## PdInSn [P63mc]
PET-OMat-S (machine-learned potential) results
lowest optical phonon at the zone centre (negative if imaginary): 45.98 cm⁻¹

## PbRuF6 [R-3], on the lattice of PbMnF6
GGA-PBEsol results
lowest optical phonon at the zone centre (negative if imaginary): 88.28 cm⁻¹